hexagonal Pd2S (space group P63/mmc, #194); r2SCAN meta-GGA; enthalpy of formation: -0.20 eV atom⁻¹